DFT results

germanium at the Σ5 (001) twist grain boundary in face-centered cubic rhodium, substituted for Rh where the boundary is most open, one solute atom per 0.72 nm² of grain boundary; r2SCAN (remark: this method missed its lab check); segregation energy from a substitutional site in bulk Rh (negative if bound): -0.06 eV